Calculated properties

HfN$_{3}$NbTa (P2$_{1}$/m) (-1.6% [100] uniaxial strain) was studied in DFT-PBEsol, where its unit cell dimension a equals 5.422 Å, its b-axis lattice constant equals 3.102 Å, its c equals 7.669 Å, its mass per unit volume equals 12.73 g/cc, its avg. NN distance r$_{NN}$ equals 2.171 Å and its shortest Ta–X distance (X in the first shell) equals 2.129 Å.
Within PET-OMAD-S (machine-learned potential), Ga$_{7}$N$_{4}$P$_{3}$ (R3m) (+2% [0001] uniaxial strain) is found to have a mean atomic volume of 15 A^3/atom.